[SevenNet-0 (machine-learned potential)] Hf₂Zr₂CN₃ in P-3m1, No. 164 (remark: without LO-TO splitting): highest zone-center phonon = 601 cm-1